formula, symmetry, system, method, remark, result
TlSr2NbO6, P21/c, -, DFT-r2SCAN, -, 1D u_rms(Tl) at 298 K 0.069 Å; 1D u_rms(Sr) at 298 K 0.090 Å; 1D u_rms(Nb) at 298 K 0.063 Å; 1D u_rms(O) at 298 K 0.097 Å
Ga7AlP8, F-43m, electrons, HSE06 + spin-orbit coupling, -, maximum PF/τ at room temperature 14 ×10¹⁰ W/(m K² s); maximum PF/τ at 600 K 46 ×10¹⁰ W/(m K² s); maximum PF/τ at 900 K 100 ×10¹⁰ W/(m K² s)
C4H8MnN2O6, C2/c, -, r2SCAN+U+rVV10, -, average frequency weighted by the N partial VDOS 650 cm-1; average frequency weighted by the H partial VDOS 1676 cm-1; average frequency weighted by the Mn partial VDOS 189 cm-1; average frequency weighted by the C partial VDOS 904 cm-1; average frequency weighted by the O partial VDOS 463 cm-1
YMoO3, Pnma, -, DFT-HSE06, -, high-frequency dielectric constant 5.25; refractive index (RI) 2.29; optical anisotropy Δn 0.118; reflectivity below the band gap 0.154; electronic polarisability 8.66 Å³ per formula unit
ilmenite-type ZnTiO3, -, 600 K, DFT-r2SCAN, -, κL 3.2 W/mK; κ_lat without phonon-isotope scattering 3.2 W/mK; lattice thermal conductivity at a crystallite size of 100 nm 2.7 W/mK; lattice thermal diffusivity 0.86 mm²/s; constant-volume volumetric heat capacity ρc_v 3.73 MJ/(m³ K); heat-capacity-weighted phonon–phonon linewidth in per cent of frequency 7.3
V(SeO3)2, P21/c, -, r2SCAN+U, -, maximum phonon wavenumber 853 cm-1; arithmetic mean of the phonon frequencies 384 cm-1; first-moment Debye temperature 737 K; largest gap in the phonon spectrum 80 cm-1; zero-point vibrational energy 71.5 meV per atom; constant-volume specific heat capacity at 298 K 0.541 J/(g K)
MgBeTe2, I-42d, -, r2SCAN and r2SCAN+rVV10, signs depend on the cell's orientation, electronic term of the EO tensor element r63 -1.17 pm/V; electronic term of the EO tensor element r41 -1.18 pm/V
MgV2O6, Amm2, -, DFT-r2SCAN, -, largest linear electro-optic coefficient 3.07 pm/V; maximum n³r 21.6 pm/V; maximum n³r/ε with ε along the applied field 1.22 pm/V